Formula; Case; Functional; Remark; ΔE_B(O 1s) with respect to the pristine-film O average [eV]
InGaZnO4 with an amorphous structure; "O atom (neighbours Ga at 1.90 Å (which has 5 O), In at 2.09 Å (6 O), In at 2.10 Å (5 O); 2.55 Å from the defect) at an O vacancy (charge +2; the missing O was bonded to 2 In and 1 Zn; nearest metals Zn at 2.1 Å, In at 2.2 Å, In at 2.4 Å, Ga at 3.1 Å and Ga at 3.4 Å)"; LAK ΔSCF on r²SCAN geometries; "not checked against measurements; a learned potential made the glass; without the cell's charged background, about 0.2 eV higher per unit of positive charge"; -0.07